DFT results

LDA gives Cu8Se3O (space group F-43m) (remark: doubtful: the cell and its end members may not have kept one structure) a ΔE_mix vs. Pn-3m Cu2O and Pn-3m Cu2Se of 94.96 meV/atom.